DFT results

At the GGA-PBEsol level, CaBa3Se4 (space group #123) shows an electron effective mass of 0.41 m_e.